Relaxed structures from a DFT study of an extra Br atom in amorphous TiSi

They can include metastable forms, forms that only their symmetry keeps from distorting, and reference structures, such as a clean host or a free molecule. Many lattices were held, and may come from another functional. Learned potentials proposed many of the starting structures, and made any amorphous part.

A cell of the glass after its guest was taken out (54 Si and 54 Ti atoms), relaxed in r2SCAN:
108
Lattice="11.635 0.0696 -0.0182 0.0694 11.7844 0.1987 -0.0184 0.195 11.8567" pbc="T T T"
Si 9.553 2.108 0.29
Si 6.293 4.856 0.611
Ti 9.046 4.582 0.684
Ti 2.323 8.935 0.718
Si 7.7 6.738 0.937
Si 11.58 8.118 0.86
Si 4.585 1.397 1.017
Ti 2.118 5.996 0.964
Ti 5.004 7.17 1.04
Ti 7.046 2.258 1.142
Ti 2.153 2.117 1.196
Si 11.251 5.753 1.21
Ti 7.163 9.231 1.157
Si 9.761 9.812 1.24
Si 4.687 9.844 1.326
Si 1.248 11.412 1.315
Si 8.031 11.536 1.609
Si 11.333 2.709 1.783
Ti 10.409 0.314 1.977
Ti 4.487 3.879 2.099
Ti 9.586 7.431 2.438
Ti 0.326 9.657 2.765
Ti 7.207 5.3 3.014
Ti 3.048 10.822 2.994
Ti 5.906 11.545 2.994
Si 8.519 3.236 3.077
Si 2.602 8.133 3.133
Si 3.77 1.407 3.196
Si 2.725 5.266 3.249
Si 4.754 6.487 3.428
Si 8.195 0.865 3.509
Si 7.252 7.799 3.454
Ti 1.077 0.989 3.623
Ti 0.445 6.741 3.589
Ti 0.777 3.895 3.727
Ti 8.676 10.022 3.693
Si 9.975 5.092 3.868
Ti 4.968 8.929 3.942
Ti 6.113 2.394 3.966
Ti 10.383 2.332 4.511
Si 10.645 8.672 4.515
Si 5.418 4.615 4.649
Si 11.048 11.107 4.611
Ti 3.226 3.149 4.808
Ti 2.644 6.492 5.344
Ti 1.793 9.561 5.271
Ti 9.014 6.99 5.421
Ti 7.997 4.335 5.537
Si 7.208 9.036 5.584
Si 2.452 0.356 5.666
Si 9.263 0.372 5.683
Ti 5.903 6.889 5.688
Si 4.409 10.665 5.654
Ti 6.87 11.534 5.659
Si 4.724 1.289 5.777
Si 0.953 2.474 5.889
Si 7.367 2.085 6.167
Si 0.186 7.324 6.161
Ti 11.195 4.869 6.289
Ti 9.452 9.77 6.647
Si 3.993 8.463 6.672
Ti 0.037 0.201 6.755
Ti 4.97 3.701 6.949
Si 2.253 4.299 6.959
Si 9.696 2.739 7.134
Si 3.983 6.051 7.376
Si 0.332 9.434 7.407
Si 6.79 5.593 7.521
Ti 3.02 1.824 7.837
Si 9.165 5.222 7.815
Si 7.734 7.879 7.765
Ti 6.038 9.987 7.801
Si 5.849 1.291 7.925
Ti 2.789 10.499 7.943
Ti 8.377 0.349 8.041
Ti 1.968 7.575 8.151
Ti 7.389 3.317 8.337
Ti 10.333 7.52 8.393
Ti 0.496 2.89 8.465
Si 0.371 5.374 8.877
Ti 5.329 7.41 8.921
Si 1.298 0.427 9.121
Si 10.618 0.861 9.075
Si 9.049 9.723 9.117
Si 5.487 4.826 9.443
Ti 2.915 4.936 9.423
Si 4.622 11.696 9.418
Ti 9.677 3.264 9.773
Ti 11.517 10.14 9.784
Ti 7.831 6.016 9.899
Si 7.309 1.532 10.122
Si 2.271 9.341 10.107
Si 2.229 2.474 10.348
Ti 4.862 2.473 10.369
Si 7.193 10.147 10.353
Si 10.246 5.859 10.496
Ti 0.708 7.229 10.622
Ti 4.751 9.501 10.69
Si 7.292 3.772 10.806
Si 3.295 7.277 10.77
Si 6.695 7.929 10.942
Ti 9.337 8.239 11.221
Ti 9.138 11.7 11.154
Ti 0.082 1.331 11.281
Ti 0.432 4.166 11.349
Ti 3.013 11.784 11.375
Si 3.271 4.239 11.741
Ti 6.034 11.818 11.817

A cell of the glass with one added Br atom (1 Br, 54 Si and 54 Ti atoms), relaxed in r2SCAN:
109
Lattice="11.7049 -0.2435 0.2942 -0.2384 11.8014 0.0396 0.2898 0.0409 11.7197" pbc="T T T"
Ti 4.779 0.97 0.199
Ti 4.157 3.902 0.254
Br -0.122 7.473 0.316
Si 8.849 2.648 0.53
Si 2.184 5.938 0.716
Si 11.412 2.571 0.788
Ti 10.289 4.895 0.783
Si 5.194 6.28 0.884
Si 3.077 10.629 0.966
Ti 9.97 0.438 1.083
Si 5.492 10.416 1.337
Ti 7.323 4.879 1.356
Ti 9.38 8.012 1.371
Ti 1.415 0.308 1.503
Ti 3.724 8.188 1.491
Ti 7.407 0.668 1.977
Si 5.813 2.641 2.018
Ti 1.055 9.055 2.033
Si 3.382 2.098 2.089
Si 6.964 7.558 2.121
Ti 1.399 3.693 2.166
Si 10.589 10.186 2.168
Si 3.636 5.155 2.35
Ti 7.966 9.971 2.664
Ti 9.451 2.822 2.983
Ti 4.88 0.44 3.176
Si 11.045 4.875 3.404
Ti 8.79 6.092 3.367
Ti 1.668 6.237 3.409
Si 11.544 1.312 3.458
Si 2.782 10.418 3.462
Ti 5.28 6.455 3.563
Si 11.154 7.267 3.599
Ti 5.431 9.329 3.645
Si 0.399 10.998 3.739
Si 9.447 0.054 3.773
Ti 4.465 3.447 4.015
Si 6.949 4.437 3.971
Si 3.269 8.09 4.028
Ti 2.278 1.277 4.292
Si 6.872 1.873 4.285
Si 7.546 8.093 4.352
Ti 10.008 9.273 4.591
Si 6.711 11.261 4.689
Si 2.13 3.981 4.951
Ti 1.093 8.858 5.031
Si 9.121 4.277 5.174
Ti 11.454 3.132 5.271
Si 4.743 1.457 5.685
Si 5.184 5.139 5.656
Ti 4.118 10.569 5.709
Ti 9.088 1.714 5.791
Si 4.904 7.78 5.806
Ti 2.88 6.241 5.866
Ti 10.742 6.319 5.886
Ti 11.3 0.01 6.002
Ti 7.54 6.175 5.959
Ti 6.702 3.285 6.354
Si 8.772 10.678 6.449
Si 1.546 2.022 6.541
Ti 6.712 9.201 6.544
Si 9.032 8.159 6.619
Si 1.602 10.763 6.674
Ti 6.913 0.479 7.15
Ti 3.666 3.588 7.152
Si 1.054 7.456 7.154
Ti 0.86 4.618 7.41
Si 11.027 2.111 7.532
Ti 9.829 4.364 7.574
Ti 3.572 0.615 7.797
Ti 5.32 6.144 7.851
Ti 3.409 8.534 7.961
Si 5.136 10.409 8.094
Si 9.586 0.241 8.211
Si 7.439 4.853 8.197
Si 8.386 2.416 8.252
Ti 10.647 9.408 8.294
Si 2.796 5.976 8.397
Ti 0.536 0.222 8.465
Si 10.772 6.619 8.512
Ti 8.273 7.168 8.737
Si 1.633 2.383 8.91
Si 1.387 9.756 9.008
Ti 6.053 2.929 9.124
Si 5.892 8.201 9.156
Ti 7.63 10.191 9.187
Si 5.683 0.408 9.5
Si 4.304 4.655 9.575
Ti 1.094 7.245 9.746
Si 3.81 2.289 9.824
Si 11.172 4.865 9.954
Ti 10.74 2.305 10.068
Ti 8.708 4.135 10.265
Ti 8.076 1.029 10.393
Ti 6.474 5.597 10.438
Si 9.957 11.253 10.369
Ti 2.598 11.68 10.412
Ti 1.804 4.401 10.46
Si 9.406 8.744 10.52
Ti 3.98 6.994 10.553
Ti 4.887 10.003 10.709
Si 0.555 0.773 10.922
Si 2.564 9.072 11.041
Si 8.772 6.448 11.258
Si 6.803 3 11.503
Ti 6.955 8.342 11.512
Ti 11.711 9.721 11.458
Si 2.499 2.244 11.771
Si 7.885 10.684 11.805

A cell of the glass with one added Br atom (1 Br, 54 Si and 54 Ti atoms), relaxed in r2SCAN:
109
Lattice="11.7049 -0.2435 0.2942 -0.2384 11.8014 0.0396 0.2898 0.0409 11.7197" pbc="T T T"
Ti 4.765 0.91 0.19
Ti 4.226 3.815 0.171
Si 1.085 7.203 0.43
Si 8.865 2.646 0.587
Ti 10.562 4.879 0.716
Si 2.789 10.524 0.711
Si 11.492 2.494 0.815
Ti 9.966 0.421 1.109
Si 2.725 5.581 1.054
Si 5.068 6.125 1.07
Ti 10.365 7.66 1.34
Ti 7.248 4.851 1.377
Ti 3.592 8.215 1.419
Si 5.288 10.379 1.389
Ti 1.397 0.337 1.515
Ti 7.326 0.618 1.915
Si 7.93 7.347 1.933
Si 3.498 2.131 2.083
Si 5.803 2.737 2.123
Ti 1.543 3.554 2.087
Ti 1.08 9.179 2.197
Si 10.633 10.191 2.235
Ti 8.06 9.806 2.568
Ti 1.296 6.223 2.986
Ti 4.083 4.601 3.126
Ti 4.953 0.471 3.165
Si 11.444 1.4 3.225
Ti 8.985 2.653 3.156
Si 11.043 4.224 3.161
Si 2.887 10.566 3.295
Ti 9.104 5.786 3.414
Ti 6.045 6.722 3.534
Ti 5.256 9.297 3.649
Si 9.327 0.082 3.718
Si 3.535 7.201 3.685
Si 6.963 4.357 3.923
Br 11.05 7.45 3.943
Si 0.555 11.07 3.877
Ti 2.256 1.45 4.221
Si 6.929 1.603 4.391
Si 7.9 8.138 4.473
Si 6.774 11.018 4.688
Si 1.881 4.155 4.757
Ti 10.08 9.629 4.866
Ti 2.03 8.821 5.043
Ti 11.391 2.822 5.284
Si 9.165 4.074 5.254
Si 5.256 5.086 5.429
Si 4.788 1.661 5.516
Ti 11.39 5.572 5.652
Ti 4.252 10.751 5.683
Ti 2.861 6.099 5.84
Si 4.451 8.067 5.796
Ti 9.036 1.562 5.941
Ti 7.683 6.025 5.963
Ti 11.214 0.068 6.053
Si 1.859 11.365 6.172
Ti 6.79 3.247 6.337
Si 0.205 9.793 6.49
Si 1.538 2.014 6.557
Si 9.12 7.993 6.642
Ti 6.582 8.945 6.707
Si 8.541 10.63 6.684
Ti 3.625 3.658 6.967
Si 1.128 7.445 7.059
Ti 6.803 0.441 7.151
Ti 0.849 4.518 7.467
Si 10.999 2.061 7.634
Ti 9.788 4.296 7.62
Ti 3.708 0.845 7.656
Ti 5.263 6.14 7.703
Si 10.746 6.567 8.122
Si 4.976 10.418 8.126
Si 7.39 4.852 8.248
Ti 3.358 8.474 8.161
Si 9.527 0.231 8.331
Si 8.355 2.366 8.326
Ti 0.529 0.145 8.375
Si 2.709 5.965 8.43
Ti 10.202 9.452 8.534
Ti 8.304 7.139 8.892
Si 1.129 9.64 8.873
Si 1.615 2.346 8.951
Ti 6.045 2.89 9.156
Si 5.891 8.02 9.303
Ti 7.529 10.124 9.282
Si 5.652 0.366 9.521
Si 4.301 4.633 9.507
Ti 0.785 7.272 9.706
Si 3.814 2.261 9.804
Si 11.062 4.92 9.881
Ti 10.758 2.328 10.131
Ti 2.599 11.563 10.117
Ti 8.665 4.092 10.316
Ti 8.045 0.99 10.465
Ti 6.449 5.561 10.516
Si 9.924 11.229 10.481
Ti 1.778 4.421 10.55
Ti 3.864 6.845 10.631
Si 2.502 8.952 10.747
Ti 4.852 9.91 10.742
Si 0.583 0.737 10.867
Si 9.379 8.693 10.855
Si 8.903 6.386 11.406
Ti 11.777 9.755 11.539
Si 6.813 2.904 11.568
Si 2.555 2.169 11.738
Ti 6.742 8.202 11.849
Si 7.611 10.651 11.813

A cell of the glass after its guest was taken out (54 Si and 54 Ti atoms), relaxed in r2SCAN:
108
Lattice="11.7049 -0.2435 0.2942 -0.2384 11.8014 0.0396 0.2898 0.0409 11.7197" pbc="T T T"
Ti 4.688 0.906 0.204
Ti 4.151 3.808 0.166
Si 1.167 7.232 0.489
Si 8.837 2.591 0.563
Si 11.414 2.44 0.738
Ti 10.496 4.826 0.741
Si 2.827 10.513 0.72
Ti 9.954 0.338 1.099
Si 2.66 5.54 1.147
Si 5.049 6.079 1.081
Ti 10.475 7.671 1.288
Ti 7.241 4.753 1.386
Si 5.304 10.38 1.416
Ti 1.432 0.313 1.495
Ti 3.61 8.195 1.497
Si 8.095 7.167 1.81
Ti 7.375 0.589 1.996
Si 3.382 2.175 2.092
Si 5.713 2.716 2.065
Ti 1.254 3.564 2.208
Si 10.687 10.089 2.211
Ti 1.105 9.15 2.254
Ti 8.143 9.628 2.515
Ti 9.353 2.626 3.04
Ti 4.943 0.515 3.149
Ti 1.268 6.444 3.079
Ti 4.007 4.556 3.181
Si 10.923 4.698 3.323
Si 2.942 10.546 3.322
Si 11.503 1.165 3.366
Ti 6.205 6.791 3.367
Ti 5.315 9.324 3.696
Si 9.43 -0.142 3.753
Ti 9.315 6.603 3.848
Si 3.691 7.13 3.768
Si 7.05 4.425 3.905
Si 0.612 11.017 3.876
Ti 2.302 1.448 4.266
Si 6.924 1.82 4.279
Si 7.728 8.42 4.691
Ti 10.364 9.234 4.725
Si 6.76 11.155 4.685
Si 1.829 4.224 4.768
Ti 2.077 8.764 5.021
Si 9.195 4.208 5.124
Ti 11.355 2.873 5.226
Si 5.191 5.303 5.346
Si 4.829 1.652 5.507
Ti 11.414 5.864 5.694
Ti 4.284 10.774 5.696
Ti 8.997 1.594 5.827
Ti 7.575 6.047 5.943
Ti 2.758 6.164 5.92
Si 4.524 8.037 5.858
Ti 11.14 -0.001 5.956
Si 1.869 11.363 6.175
Ti 6.688 3.316 6.293
Si 1.487 2.024 6.538
Si 9.33 7.711 6.519
Si 0.228 9.792 6.455
Si 8.605 10.519 6.478
Ti 3.614 3.693 6.847
Ti 6.624 8.897 6.934
Ti 6.842 0.396 7.173
Si 1.122 7.562 7.194
Ti 0.802 4.518 7.426
Si 10.931 2.038 7.546
Ti 3.713 0.903 7.617
Ti 9.748 4.312 7.55
Ti 5.232 6.133 7.733
Si 4.925 10.453 8.143
Si 9.454 0.169 8.219
Si 8.315 2.366 8.245
Si 7.364 4.845 8.237
Si 10.764 6.531 8.221
Ti 3.398 8.448 8.214
Ti 0.48 0.127 8.323
Ti 10.156 9.397 8.437
Si 2.655 5.957 8.48
Si 1.145 9.622 8.838
Si 1.585 2.341 8.927
Ti 8.283 7.131 8.873
Ti 5.998 2.886 9.116
Ti 7.529 10.106 9.307
Si 5.893 7.948 9.405
Si 5.615 0.384 9.534
Si 4.251 4.609 9.508
Si 3.772 2.235 9.823
Ti 0.725 7.271 9.816
Si 11.053 4.855 9.903
Ti 10.708 2.276 10.063
Ti 2.604 11.521 10.067
Ti 8.633 4.034 10.268
Ti 8.015 0.965 10.424
Si 9.91 11.218 10.403
Ti 6.421 5.506 10.531
Ti 1.721 4.399 10.585
Ti 3.841 6.809 10.684
Si 0.565 0.713 10.837
Si 9.39 8.68 10.84
Si 2.525 8.946 10.752
Ti 4.898 9.905 10.761
Si 8.912 6.324 11.344
Si 6.764 2.881 11.541
Ti 11.771 9.746 11.464
Si 2.477 2.197 11.759
Si 7.644 10.631 11.847
Ti 6.777 8.168 11.894

A cell of the glass after its guest was taken out (54 Si and 54 Ti atoms), relaxed in r2SCAN:
108
Lattice="11.7049 -0.2435 0.2942 -0.2384 11.8014 0.0396 0.2898 0.0409 11.7197" pbc="T T T"
Si 2.199 2.208 0.072
Ti 4.722 0.951 0.226
Ti 4.161 3.872 0.23
Si 8.762 2.549 0.564
Si 11.348 2.449 0.835
Ti 10.238 4.756 0.765
Si 3.003 10.65 0.842
Si 5.16 6.151 1.031
Ti 9.949 0.335 1.092
Si 0.584 6.295 1.079
Si 2.812 5.751 1.207
Ti 10.386 7.739 1.269
Ti 7.23 4.714 1.394
Si 5.438 10.379 1.458
Ti 1.444 0.346 1.554
Ti 3.795 8.272 1.562
Si 8.024 7.178 1.66
Ti 1.171 8.994 1.844
Si 5.755 2.662 2.049
Ti 7.393 0.545 2.106
Si 3.378 2.226 2.166
Ti 1.265 3.697 2.178
Si 10.778 10.138 2.204
Ti 8.195 9.634 2.436
Ti 9.365 2.792 3.034
Ti 4.256 4.603 3.123
Ti 4.902 0.484 3.183
Ti 6.225 6.835 3.317
Si 2.898 10.407 3.333
Si 10.972 4.893 3.367
Si 11.5 1.282 3.482
Ti 1.642 6.013 3.515
Si 9.473 -0.096 3.732
Ti 9.029 6.455 3.705
Si 11.463 7.374 3.689
Ti 5.288 9.323 3.791
Si 7.095 4.487 3.945
Si 3.804 7.112 3.862
Si 0.615 10.859 3.886
Ti 2.317 1.25 4.318
Si 6.886 1.846 4.301
Si 7.691 8.469 4.589
Si 2.315 3.85 4.747
Ti 10.205 9.29 4.669
Si 6.711 11.18 4.772
Ti 1.838 8.605 4.901
Si 9.232 4.295 5.224
Ti 11.568 3.17 5.277
Si 5.221 5.361 5.39
Si 4.824 1.56 5.613
Ti 9.059 1.678 5.772
Ti 4.133 10.742 5.76
Ti 10.966 6.285 5.876
Si 4.407 8.034 5.927
Ti 11.23 0.042 5.954
Ti 2.712 6.075 6.012
Ti 7.571 6.139 5.975
Ti 6.709 3.345 6.283
Si 1.588 11.008 6.378
Si 8.68 10.579 6.479
Si 1.518 2.022 6.566
Si 9.071 8.04 6.586
Ti 6.533 9.026 6.789
Ti 3.691 3.644 6.992
Ti 6.912 0.412 7.229
Si 1.036 7.684 7.31
Si 10.969 2.109 7.509
Ti 0.807 4.569 7.532
Ti 9.798 4.373 7.643
Ti 3.581 0.759 7.686
Ti 5.191 6.147 7.779
Si 9.54 0.213 8.197
Si 8.349 2.39 8.224
Si 7.369 4.89 8.21
Si 5.006 10.456 8.177
Ti 3.387 8.532 8.251
Ti 10.525 9.421 8.284
Ti 0.488 0.229 8.402
Si 10.737 6.629 8.507
Si 2.606 6.057 8.597
Ti 8.239 7.187 8.81
Si 1.277 9.755 8.897
Si 1.602 2.397 8.99
Ti 5.991 2.948 9.061
Ti 7.627 10.099 9.219
Si 5.878 8.066 9.313
Si 5.58 0.454 9.523
Si 4.215 4.655 9.571
Si 3.802 2.262 9.84
Si 11.065 4.87 9.991
Ti 10.702 2.302 10.075
Ti 0.733 7.338 10.161
Ti 2.607 11.641 10.249
Ti 8.623 4.051 10.27
Ti 8.011 0.98 10.366
Si 9.919 11.246 10.376
Ti 6.412 5.554 10.478
Si 9.536 8.66 10.622
Ti 1.684 4.503 10.72
Ti 3.931 6.909 10.704
Ti 4.94 9.986 10.786
Si 0.562 0.802 10.894
Si 2.54 9.03 10.97
Si 8.872 6.364 11.249
Ti 11.753 9.844 11.435
Si 6.736 2.919 11.479
Ti 6.818 8.231 11.756
Si 7.703 10.666 11.798

A cell of the glass after its guest was taken out (54 Si and 54 Ti atoms), relaxed in r2SCAN:
108
Lattice="11.7049 -0.2435 0.2942 -0.2384 11.8014 0.0396 0.2898 0.0409 11.7197" pbc="T T T"
Ti 4.672 0.955 0.124
Ti 4.144 3.894 0.314
Si 8.832 2.422 0.474
Ti 10.359 4.607 0.621
Si 11.408 2.321 0.833
Si 0.862 6.044 0.833
Si 3.116 10.572 0.805
Ti 10.067 0.187 1.102
Si 5.429 6.141 1.087
Ti 4.294 8.334 1.329
Si 5.577 10.512 1.388
Ti 1.542 0.233 1.54
Ti 7.259 4.405 1.492
Ti 10.637 7.389 1.585
Ti 1.584 8.471 1.639
Si 3.105 5.916 1.697
Si 5.717 2.457 1.882
Ti 8.699 9.489 2.036
Ti 7.492 0.51 2.139
Si 3.352 2.114 2.074
Ti 1.349 3.71 2.16
Si 6.696 8.046 2.151
Si 11.152 9.9 2.242
Ti 9.478 2.724 2.908
Ti 8.572 6.258 3.048
Ti 4.878 0.436 3.146
Si 10.807 4.983 3.187
Si 11.512 1.197 3.346
Si 2.833 10.398 3.298
Ti 1.296 6.148 3.598
Si 3.293 7.627 3.572
Ti 5.279 9.463 3.726
Si 9.254 11.532 3.747
Ti 4.497 3.571 3.846
Ti 5.575 6.643 3.775
Si 0.581 10.809 3.886
Si 6.978 4.544 4.03
Si 6.803 2.048 4.115
Ti 2.216 1.275 4.204
Si 7.636 8.376 4.256
Ti 10.146 9.103 4.546
Si 2.122 3.968 4.83
Si 6.655 11.36 4.79
Si 9.165 4.374 5.028
Ti 11.399 3.142 5.079
Ti 1.81 8.787 5.156
Si 4.764 1.601 5.576
Ti 8.917 1.683 5.632
Si 5.194 5.124 5.638
Ti 10.84 6.399 5.685
Ti 4.142 10.829 5.702
Ti 11.141 0.101 5.839
Si 4.337 8.19 5.791
Ti 2.849 6.188 5.899
Ti 7.714 6.257 5.923
Si 1.686 11.228 6.249
Ti 6.723 3.3 6.317
Si 8.587 10.683 6.268
Si 1.459 2.077 6.428
Ti 6.566 9.073 6.497
Si 11.545 9.446 6.718
Si 9.079 8.263 6.845
Ti 3.577 3.648 7.142
Ti 6.848 0.501 7.207
Ti 0.799 4.654 7.287
Si 1.085 7.581 7.315
Si 10.914 2.136 7.404
Ti 9.763 4.412 7.468
Ti 3.572 0.798 7.675
Ti 5.214 6.192 7.794
Si 9.511 0.181 8.119
Si 5.029 10.437 8.085
Si 8.373 2.424 8.175
Si 7.39 4.904 8.182
Ti 3.391 8.514 8.21
Ti 0.443 0.156 8.289
Si 10.722 6.596 8.411
Si 2.647 6.015 8.542
Si 1.563 2.378 8.804
Ti 10.392 9.224 8.915
Si 1.26 9.682 8.923
Ti 5.997 2.937 9.036
Ti 8.252 7.14 8.956
Ti 7.606 10.13 9.099
Si 5.854 8.111 9.204
Si 5.574 0.446 9.458
Si 4.256 4.671 9.602
Si 3.739 2.308 9.775
Si 11.09 4.8 9.831
Ti 10.738 2.233 10.015
Ti 0.765 7.252 10.136
Ti 2.661 11.57 10.2
Ti 8.029 0.978 10.27
Ti 8.659 4.059 10.267
Si 9.946 11.257 10.37
Ti 1.702 4.359 10.489
Ti 6.466 5.551 10.5
Ti 5.073 10.021 10.72
Si 0.622 0.726 10.842
Ti 3.916 6.836 10.81
Si 2.637 9.007 10.847
Si 9.61 8.536 11.212
Ti 0.131 10.02 11.206
Si 6.74 2.906 11.408
Ti 7.051 8.239 11.427
Si 2.494 2.204 11.748
Si 7.833 10.699 11.74
Si 8.79 6.253 11.755
